First-principles data

[PBEsol+D3(BJ)] barite (BaSO4), (001)-oriented surface, 10.7 Å thick: E_vac − E_VBM = 6.58 eV